First-principles data

Calculations on Mo4Co3Ir (Pmm2) with DFT-r2SCAN yield a longest center-to-vertex distance in the Mo coordination polyhedron of 2.750 angstrom.